Simulation summary

When the initial uptake of bis(ethylcyclopentadienyl)ruthenium after the inhibitor butylphosphonic acid (100 Pa; a layer with a one-molecule gap in each cell wherever it stays, which leaves SiOCH with none) on bare Ru(0001) versus methylated amorphous SiO2 (a model of SiOCH), with 2.8 Si-CH3 and 1.4 OH per nm² (precursor at 10 Pa) is calculated with transition-state theory on r2SCAN+rVV10 (no better than guessing on published processes) (remark: this method missed its lab check on sticking probabilities; first steps on ideal surfaces, not a film's selectivity; one patch of a glass that a learned potential made; the slab may have a lower form; this approach missed its lab check on selectivity; uptake on Ru(0001) is rough; uptake on SiOCH may be too high), the log10 of the uptake rate on Ru(0001) over that on SiOCH (250 °C) is 1.6.